Simulation summary

At the r2SCAN+rVV10 level, InSe(0001) (P6$_3$/mmc) covered by InGaO$_3$(0001) shows a work per unit area to separate the interface into two free surfaces of 0.294 J m⁻², a minimum interfacial distance of 3.03 angstrom and a dipole potential step across the interface of 0.606 eV. At the r2SCAN+rVV10 level, hexagonal ReZrSi [P$\bar{6}$2m] (partner: Zn(0001)) shows a DFT (r2SCAN+rVV10) work of adhesion to the zinc (0001) surface of 3.48 J m⁻² and a wetting ratio with the zinc (0001) surface calculated using r2SCAN with the rVV10 van der Waals correction of 2.92. At the r2SCAN+rVV10 level, BeO(10$\bar{1}$0) covered by V$_3$Sn(111) shows a minimum interfacial distance of 2.00 angstrom and a dipole potential step across the interface of 0.726 eV. At the r2SCAN+rVV10 level, orthorhombic Be$_4$Pt$_5$Ca$_2$ [Fmmm] shows a DFT (r2SCAN+rVV10) work of adhesion to the copper (111) surface of 3.03 J m⁻² and a wetting ratio with the copper (111) surface calculated using r2SCAN with the rVV10 van der Waals correction of 0.81. At the r2SCAN level, the ZnS(001)–CoSi$_2$ interface shows an interfacial energy of 1.18 J m⁻². At the r2SCAN+rVV10 level, cubic C(100) covered by Sr$_2$TiO$_4$(001) shows a minimum interfacial distance of 1.27 angstrom. According to r2SCAN+rVV10, CdCN$_2$(01$\bar{1}$2) covered by rhombohedral Al$_2$O$_3$(01$\bar{1}$2), fit 2 has a work per unit area to separate the interface into two free surfaces of 1.26 J m⁻², a minimum interfacial distance of 2.01 angstrom and a dipole potential step across the interface of 1.21 eV. At the r2SCAN+rVV10 level, SnF$_3$(100) covered by CsF(100) shows a work per unit area to separate the interface into two free surfaces of 0.732 J m⁻², a minimum interfacial distance of 2.17 angstrom and a dipole potential step across the interface of -4.28 eV.